orthorhombic ScPtCu (space group Cmcm)
functional: r2SCAN meta-GGA
imaginary part of the interband dielectric function at 0.5 eV: 102
imaginary part of the interband dielectric function at 0.75 eV: 51
imaginary part of the interband dielectric function at 1 eV: 40
imaginary part of the interband dielectric function at 1.25 eV: 36
imaginary part of the interband dielectric function at 1.5 eV: 19
imaginary part of the interband dielectric function at 2 eV: 14

tetragonal SrAu₄Al₈Si (space group P4mm)
functional: r2SCAN meta-GGA
imaginary part of the interband dielectric function at 0.5 eV: 90
imaginary part of the interband dielectric function at 0.75 eV: 62
imaginary part of the interband dielectric function at 1 eV: 32
imaginary part of the interband dielectric function at 1.25 eV: 18
imaginary part of the interband dielectric function at 1.5 eV: 12
imaginary part of the interband dielectric function at 2 eV: 6.0

tetragonal Ca₅Ag₂Ge (space group I4/mcm)
functional: r2SCAN meta-GGA
imaginary part of the interband dielectric function at 3 eV: 6.1
imaginary part of the interband dielectric function at 5 eV: 3.4

tetragonal Ba₂Au₄ZnSn₃ (space group P4̄m2)
functional: r2SCAN meta-GGA
imaginary part of the interband dielectric function at 3 eV: 9.1
imaginary part of the interband dielectric function at 5 eV: 6.1

tetragonal Y₂Ag₂Sn (space group P4/mbm)
functional: r2SCAN meta-GGA
imaginary part of the interband dielectric function at 0.5 eV: 40
imaginary part of the interband dielectric function at 0.75 eV: 31
imaginary part of the interband dielectric function at 1 eV: 39
imaginary part of the interband dielectric function at 1.25 eV: 32
imaginary part of the interband dielectric function at 1.5 eV: 20
imaginary part of the interband dielectric function at 2 eV: 19

SrYIn (space group P4/nmm)
functional: r2SCAN meta-GGA
imaginary part of the interband dielectric function at 3 eV: 8.7
imaginary part of the interband dielectric function at 5 eV: 3.4

Y2Al2GeSi (space group Amm2)
functional: r2SCAN meta-GGA
imaginary part of the interband dielectric function at 0.5 eV: 20
imaginary part of the interband dielectric function at 0.75 eV: 22
imaginary part of the interband dielectric function at 1 eV: 29
imaginary part of the interband dielectric function at 1.25 eV: 25
imaginary part of the interband dielectric function at 1.5 eV: 23
imaginary part of the interband dielectric function at 2 eV: 21

tetragonal TaCu₂Au₃ (space group P4/mmm)
functional: r2SCAN meta-GGA
imaginary part of the interband dielectric function at 0.5 eV: 82
imaginary part of the interband dielectric function at 0.75 eV: 59
imaginary part of the interband dielectric function at 1 eV: 41
imaginary part of the interband dielectric function at 1.25 eV: 29
imaginary part of the interband dielectric function at 1.5 eV: 18
imaginary part of the interband dielectric function at 2 eV: 12

NiAlGe (space group P4/nmm)
functional: r2SCAN meta-GGA
imaginary part of the interband dielectric function at 3 eV: 16
imaginary part of the interband dielectric function at 5 eV: 12

orthorhombic HfCu₂Ga₃ (space group Cmmm)
functional: r2SCAN meta-GGA
imaginary part of the interband dielectric function at 0.5 eV: 48
imaginary part of the interband dielectric function at 0.75 eV: 26
imaginary part of the interband dielectric function at 1 eV: 22
imaginary part of the interband dielectric function at 1.25 eV: 21
imaginary part of the interband dielectric function at 1.5 eV: 18
imaginary part of the interband dielectric function at 2 eV: 23

orthorhombic Lu₂ReC₂ (space group Pnma)
functional: r2SCAN meta-GGA
imaginary part of the interband dielectric function at 0.5 eV: 23
imaginary part of the interband dielectric function at 0.75 eV: 17
imaginary part of the interband dielectric function at 1 eV: 16
imaginary part of the interband dielectric function at 1.25 eV: 14
imaginary part of the interband dielectric function at 1.5 eV: 18
imaginary part of the interband dielectric function at 2 eV: 15

monoclinic Y₂Ag₂In₃ (space group C2/m)
functional: r2SCAN meta-GGA
imaginary part of the interband dielectric function at 0.5 eV: 62
imaginary part of the interband dielectric function at 0.75 eV: 47
imaginary part of the interband dielectric function at 1 eV: 38
imaginary part of the interband dielectric function at 1.25 eV: 32
imaginary part of the interband dielectric function at 1.5 eV: 26
imaginary part of the interband dielectric function at 2 eV: 19